Computed values

Task: estimate the r2SCAN+rVV10, against HSE06's band edges result for interstitial H in Hg4CdSe5 (I-4m2).
Answer: ΔE_form(H_i, q = +1) at the VBM 0.62 eV

Q: What does r2SCAN, against HSE06's band edges give for interstitial H in Cu2HgGeSeS3 (Cm)?
A: The ΔE_form(H_i, q = +1) at the VBM is 0.87 eV.

Q: What does r2SCAN, against HSE06's band edges give for interstitial H in SrAgCuTe2 (strontium silver copper telluride) (Pnma, orthorhombic)?
A: The ΔE_form(H_i, q = +1) at the VBM is 1.39 eV.

Task: estimate the r2SCAN, against HSE06's band edges result for interstitial H in Ba3SnTe4 (barium tin telluride) (R3m, rhombohedral).
Answer: ΔE_form(H_i, q = +1) at the VBM 0.89 eV

Task: estimate the r2SCAN, against HSE06's band edges result for interstitial H in kesterite copper magnesium tin selenide.
Answer: ΔE_form(H_i, q = +1) at the VBM 0.99 eV

Q: What does r2SCAN+rVV10, against HSE06's band edges give for interstitial H in HgIn4Se3 (mercury indium selenide) (Pmn2_1, orthorhombic)?
A: The ΔE_form(H_i, q = +1) at the VBM is 1.21 eV.

Task: estimate the the study of a defect (r2SCAN+rVV10, against HSE06's band edges) result for interstitial H in Ca3BiI3 (calcium bismuth iodide) (Pmmm, orthorhombic).
Answer: ΔE_form(H_i, q = +1) at the VBM 1.23 eV

Task: estimate the r2SCAN+rVV10, against HSE06's band edges result for interstitial H in PbCd7Be8Te16 (lead cadmium beryllium telluride) (P-4, tetragonal).
Answer: ΔE_form(H_i, q = +1) at the VBM 1.80 eV

Q: What does r2SCAN, against HSE06's band edges give for interstitial H in Al2C (P63/mmc)?
A: The ΔE_form(H_i, q = +1) at the VBM is 0.47 eV.

Task: estimate the r2SCAN+rVV10, against HSE06's band edges result for interstitial H in Hg4GeS6 (Cc, monoclinic).
Answer: ΔE_form(H_i, q = +1) at the VBM -0.40 eV